DFT results

According to DFT (r2SCAN), Pb2TiNbO6 in P4/mmm (remark: without LO-TO splitting) has a top optical phonon of 617 cm⁻¹.
At the MACE-MPA-0 (machine-learned potential) level, tetragonal HfPtPd2 in I4/mmm, No. 139 shows an energy of formation of -0.89 eV per atom.